DFT results

La2Zn2Sn (Immm); PET-OMat-S (machine-learned potential); shear modulus (VRH average) 22.25 GPa; Young's modulus E in the Hill approximation 58.55 GPa; ν_H 0.316; longitudinal sound velocity v_l (polycrystalline) 3.497 km/s; v_t (polycrystal) 1.815 km/s; Debye temperature from elastic constants 204.3 K
HgCd3S2Te2 (P3m1); MACE-MPA-0 (machine-learned potential); shear modulus (VRH average) 13.26 GPa; Young's modulus E in the Hill approximation 35.72 GPa; C11 56.76 GPa; C12 31.21 GPa; C13 27.06 GPa; C33 65.37 GPa
IBr3Cl4 (Pm); r2SCAN+D3(BJ); shear modulus (VRH average) 4.93 GPa; Young's modulus E in the Hill approximation 12.72 GPa; max. Γ phonon freq. (computed cell) 354.8 cm-1; mixing energy relative to ICl and BrCl in the Cm structure 10.42 meV atom⁻¹; ν_H 0.290
AlPt₂Ni₂ (C2/m); EAM (force field); shear modulus (VRH average) 48.32 GPa; Young's modulus E in the Hill approximation 133.0 GPa; ν_H 0.377; longitudinal sound velocity v_l (polycrystalline) 4.266 km/s; v_t (polycrystal) 1.898 km/s; Debye temperature from elastic constants 269.6 K
Pb₂K₂Se₃ (C2/m); PET-OMat-S (machine-learned potential); shear modulus (VRH average) 6.45 GPa; Young's modulus E in the Hill approximation 17.09 GPa; ν_H 0.325; longitudinal sound velocity v_l (polycrystalline) 2.340 km/s; v_t (polycrystal) 1.193 km/s; Debye temperature from elastic constants 118.2 K
InCuRhMg (Pmmm); MACE-MPA-0 (machine-learned potential); shear modulus (VRH average) 34.16 GPa; Young's modulus E in the Hill approximation 92.10 GPa; ν_H 0.348; longitudinal sound velocity v_l (polycrystalline) 4.312 km/s; v_t (polycrystal) 2.082 km/s; Debye temperature from elastic constants 275.9 K
HfZnAl2 (I4/mmm); SevenNet-l3i5 (machine-learned potential); shear modulus (VRH average) 33.45 GPa; Young's modulus E in the Hill approximation 90.21 GPa; C11 131.4 GPa; C12 116.9 GPa; C13 54.43 GPa; C33 178.1 GPa
Al₅P₄As (I4̄); PET-OMat-S (machine-learned potential); shear modulus (VRH average) 45.52 GPa; Young's modulus E in the Hill approximation 114.7 GPa; C11 131.2 GPa; C12 48.88 GPa; C13 58.80 GPa; C33 121.5 GPa
SnCuYS₃ (Ama2); PET-OMat-S (machine-learned potential); shear modulus (VRH average) 24.24 GPa; Young's modulus E in the Hill approximation 59.71 GPa; ν_H 0.232; longitudinal sound velocity v_l (polycrystalline) 3.884 km/s; v_t (polycrystal) 2.295 km/s; Debye temperature from elastic constants 269.8 K
MgIn3O (Pm-3m); MACE-MPA-0 (machine-learned potential); shear modulus (VRH average) 10.69 GPa; Young's modulus E in the Hill approximation 27.72 GPa; C11 61.02 GPa; C12 3.58 GPa; C44 4.70 GPa; ν_H 0.297
PdNi₅Hf₃Mg₃ (Cmm2); SevenNet-l3i5 (machine-learned potential); shear modulus (VRH average) 38.13 GPa; Young's modulus E in the Hill approximation 100.9 GPa; max. Γ phonon freq. (computed cell) 246.1 cm-1; mixing energy relative to MgHfPd₂ and MgHfNi₂ in the P4/mmm structure 0.946 meV atom⁻¹; ν_H 0.324; longitudinal sound velocity v_l (polycrystalline) 4.104 km/s
WTa₂B₂ (P4/mbm); PET-MAD-S 1.6 (machine-learned potential); shear modulus (VRH average) 182.3 GPa; Young's modulus E in the Hill approximation 430.2 GPa; C11 478.7 GPa; C12 90.16 GPa; C13 111.8 GPa; C33 433.1 GPa
InGa2BAs4 (Pmm2); MACE-MPA-0 (machine-learned potential); shear modulus (VRH average) 29.90 GPa; Young's modulus E in the Hill approximation 78.13 GPa; ν_H 0.306; estimated Vickers hardness (empirical correlation) 4.515 GPa; longitudinal sound velocity v_l (polycrystalline) 4.536 km/s; v_t (polycrystal) 2.396 km/s
Pb₂BaO₃ (C2/c); MACE-MPA-0 (machine-learned potential); shear modulus (VRH average) 14.18 GPa; Young's modulus E in the Hill approximation 37.21 GPa; max. Γ phonon freq. (computed cell) 469.0 cm-1; ν_H 0.311; longitudinal sound velocity v_l (polycrystalline) 2.688 km/s; v_t (polycrystal) 1.407 km/s
ZnCd₃Se₂Te₂ (R3m); PET-OMat-S (machine-learned potential); shear modulus (VRH average) 15.44 GPa; Young's modulus E in the Hill approximation 41.09 GPa; C11 64.85 GPa; C12 29.80 GPa; C13 25.64 GPa; C33 72.01 GPa
MoHfSe₃Te (P3m1); rVV10; shear modulus (VRH average) 20.13 GPa; Young's modulus E in the Hill approximation 52.12 GPa; C11 120.0 GPa; C12 43.48 GPa; C13 12.74 GPa; C33 50.07 GPa
SrLiAs (P4/nmm); PET-MAD-S 1.6 (machine-learned potential); shear modulus (VRH average) 27.66 GPa; Young's modulus E in the Hill approximation 67.75 GPa; C11 88.59 GPa; C12 17.21 GPa; C13 28.06 GPa; C33 51.94 GPa
CaO (P6₃/mmc); DFT (PBEsol); shear modulus (VRH average) 35.00 GPa; Young's modulus E in the Hill approximation 93.33 GPa; C11 123.1 GPa; C12 96.27 GPa; C13 49.52 GPa [measured: CaO (Fm-3m): Young's modulus = 181 GPa (polycrystal, 273 K); CaO (lime, Fm-3m): shear modulus = 81.2 GPa (298 K)]
Ga₅P₂AsSb₂ (R3m); MACE-MPA-0 (machine-learned potential); shear modulus (VRH average) 30.27 GPa; Young's modulus E in the Hill approximation 77.73 GPa; C11 100.3 GPa; C12 36.17 GPa; C13 35.49 GPa; C33 127.4 GPa
Rh₃HfTi₂ (P4/mmm); SevenNet-l3i5 (machine-learned potential); shear modulus (VRH average) 16.61 GPa; Young's modulus E in the Hill approximation 48.29 GPa; C11 178.9 GPa; C12 177.7 GPa; C13 164.1 GPa; C33 200.5 GPa
CuAl2AsSe2 (I-4m2); PET-OMat-S (machine-learned potential); shear modulus (VRH average) 31.86 GPa; Young's modulus E in the Hill approximation 82.17 GPa; C11 116.6 GPa; C12 29.57 GPa; C13 50.59 GPa; C33 91.38 GPa
LaTlO3 (P63/mmc); SevenNet-0 (machine-learned potential); shear modulus (VRH average) 36.17 GPa; Young's modulus E in the Hill approximation 97.14 GPa; C11 153.2 GPa; C12 82.90 GPa; C13 81.80 GPa; C33 130.9 GPa
CuAuLaCa (F4̄3m); MACE-MPA-0 (machine-learned potential); shear modulus (VRH average) 20.23 GPa; Young's modulus E in the Hill approximation 53.51 GPa; C11 82.77 GPa; C12 34.08 GPa; C44 17.87 GPa; ν_H 0.323
BSeF (R3m); PET-MAD-S 1.6+D3(BJ) (machine-learned potential); shear modulus (VRH average) 24.92 GPa; Young's modulus E in the Hill approximation 59.90 GPa; C11 163.5 GPa; C12 30.56 GPa; C13 3.62 GPa; C33 22.94 GPa